SnGaV4 [P4/mmm] by r2SCAN meta-GGA → elastic stiffness constant C11 201 GPa, elastic stiffness constant C12 76.4 GPa, elastic stiffness constant C13 70.1 GPa, elastic stiffness constant C33 232 GPa, elastic stiffness constant C44 108 GPa, elastic stiffness constant C66 101 GPa
Ca8Pt2Sb [C2/m] by r2SCAN meta-GGA → shortest Ca–Pt distance 2.96 Å, shortest Ca–Sb distance 3.28 Å
Sr3Fe2Se6O18 [R-3c] by r²SCAN+U → formation enthalpy -1.7 eV atom⁻¹
TcAg2Br6 [R-3] by r²SCAN+rVV10 → EFG tensor eigenvalue Vzz for Br 26.4 ×10²¹ V/m², electric field gradient asymmetry η at the bromine nucleus 0.31, absolute value of the nuclear quadrupole coupling constant of bromine 197 MHz, position of the highest-frequency peak in the bromine NQR spectrum 100 MHz
Ti4Fe8GeSi3 [R-3m] by r2SCAN meta-GGA → elastic stiffness constant C11 465 GPa, elastic stiffness constant C12 136 GPa, elastic stiffness constant C13 138 GPa, elastic stiffness constant C33 462 GPa, elastic stiffness constant C44 168 GPa, elastic stiffness constant C14 -3.2 GPa
CoGe4 [I4/mmm] by r2SCAN meta-GGA → formation enthalpy 0.1 eV atom⁻¹
In2ZnIr2RhY3 [Amm2] by r2SCAN meta-GGA → electron occupation of the 4d subshell per yttrium atom 2.1, centroid of the occupied Y 4d PDOS (EF = 0) -2.62 eV, electron occupation of the 4d subshell per rhodium atom 8.6, centroid of the occupied Rh 4d PDOS (EF = 0) -2.27 eV, electron occupation of the 5d subshell per iridium atom 8.2, centroid of the occupied Ir 5d PDOS (EF = 0) -2.39 eV
PdSrO2 [Cmcm] by r2SCAN meta-GGA → energy above hull (E_hull) 119 meV per atom, energy of cohesion 4.67 eV atom⁻¹, volumetric mass density 5.93 g/cc
Y2Li3CsS5 [Cmcm] by r2SCAN meta-GGA → me* 0.80 m0
PtAgNaF6 [P-31c] by r2SCAN meta-GGA → average volume of sodium atoms by Bader partitioning 8.3 Å^3, average volume of silver atoms by Bader partitioning 20.0 Å^3, average volume of platinum atoms by Bader partitioning 12.6 Å^3, average volume of fluorine atoms by Bader partitioning 15.1 Å^3
Mo3Lu2Ba6O18 [R-3m] by r2SCAN meta-GGA → energy separation ΔE to the next valence band 0.00 eV
C13H11ClO3S [P-1] by r²SCAN+rVV10 shifted to the HSE06 gap → long-wavelength refractive index 1.77, electronic dielectric constant 3.12, refractive index at 589 nm 1.81, long-wavelength Δn 0.278, Δn at 589 nm 0.307, Abbe number 24
Tc2LiBr8 [P1] by r²SCAN+rVV10 → average volume of lithium atoms by Bader partitioning 3.7 Å^3, average volume of technetium atoms by Bader partitioning 14.2 Å^3, average volume of bromine atoms by Bader partitioning 32.6 Å^3
La4GeSb [P21/m], Sb-121 Mossbauer data by r2SCAN meta-GGA → Sb Mössbauer isomer shift with respect to InSb 1.21 mm/s, Sb Mössbauer quadrupole coupling constant e²qQ -3.11 mm/s, EFG tensor eigenvalue Vzz for Sb 7.10 ×10²¹ V/m², electric field gradient asymmetry η at the antimony nucleus 0.80
Li2O [Pnma] by r2SCAN meta-GGA → elastic stiffness constant C11 203 GPa, elastic stiffness constant C12 25.5 GPa, elastic stiffness constant C13 45.1 GPa, elastic stiffness constant C22 171 GPa, elastic stiffness constant C23 29.6 GPa, elastic stiffness constant C33 153 GPa
Fe2Pd [Fd-3m] by r2SCAN meta-GGA → DOS at the Fermi level 0.48 per eV per atom
C4H8Cl2NpO3 [C2/c] by HSE06 hybrid DFT → size of the largest magnetic moment inside any neptunium atomic sphere 0.79 μ_B
C10H4Br4N2 [P-1] by r²SCAN+SOC → magnitude of the valence-band spin splitting 0.00 meV, k-linear spin-splitting coefficient of the valence band 0.00 eV Å, conduction-electron spin splitting 0.00 meV, conduction band spin splitting parameter αc 0.00 eV Å
Zn2Rh3Ge [Cmmm] by r2SCAN meta-GGA → interband part of Im ε(ω) at a photon energy of 0.5 eV 23, interband part of Im ε(ω) at a photon energy of 0.75 eV 18, interband part of Im ε(ω) at a photon energy of 1 eV 18, interband part of Im ε(ω) at a photon energy of 1.25 eV 21, interband part of Im ε(ω) at a photon energy of 1.5 eV 21, interband part of Im ε(ω) at a photon energy of 2 eV 18
BiCdSrF [P4/nmm] by r²SCAN+rVV10 shifted to the HSE06 gap → computed absorption onset relative to the band gap 0.06 eV, energy at which direct absorption first reaches 10 per micrometre 2.12 eV, coefficient of direct absorption for 589 nm light 9.3 per μm, ideal solar cell efficiency for a 0.5 μm thick absorber with direct absorption only 29.1 %
AuPdCa2P2 [P-6m2] by r2SCAN meta-GGA → atomic volume 20 A^3/atom
C3H4N3ORbS3 [P-1] by r²SCAN+SOC → magnitude of the valence-band spin splitting 0.00 meV, k-linear spin-splitting coefficient of the valence band 0.00 eV Å, conduction-electron spin splitting 0.00 meV, conduction band spin splitting parameter αc 0.00 eV Å
Tl2CuPdF6 [I4/mmm] by r²SCAN+U → average net Bader charge per Tl atom 0.89 e, average net Bader charge per Cu atom 1.42 e, average net Bader charge per Pd atom 1.31 e, average net Bader charge per F atom -0.75 e
Bi14O36Se5 [C2] by r²SCAN shifted to the HSE06 gap → long-wavelength refractive index 2.17, electronic dielectric constant 4.72, refractive index at 589 nm 2.24, long-wavelength Δn 0.054, Δn at 589 nm 0.063, Abbe number 24
V2YbK2RbO8 [P-3m1] by r2SCAN meta-GGA → net spin moment 0.1 μ_B/atom
Sn2Au4MgSr [R-3m] by HSE06 hybrid DFT → computed E_gap 0.0 eV
AgAu5Ge [P4/mmm] by r2SCAN meta-GGA → shortest Au–Ge distance 2.63 Å, shortest Ag–Au distance 2.90 Å, first-neighbor distance r(Au–Au) 2.90 Å
TaCr2MnO8 [Cmmm] by r²SCAN+U → ΔE to next VB (same spin) 0.20 eV
ZrMn2Pt9 [P4/mmm] by r2SCAN meta-GGA → magnetic polarization J 0.59 T, degree of spin polarisation at the Fermi energy 24 %
Mn4MoTi3 [P4/mmm] by r2SCAN meta-GGA → worst-axis ρ0λ 47.0 ×10⁻¹⁶ Ω m²
Zn8AuSc3 [R3m] by r2SCAN meta-GGA → worst-axis ρ0λ 26.4 ×10⁻¹⁶ Ω m²
SnPd3O6 [Cmmm] by r2SCAN meta-GGA → EFG tensor eigenvalue Vzz for Sn 7.34 ×10²¹ V/m², electric field gradient asymmetry η at the tin nucleus 0.65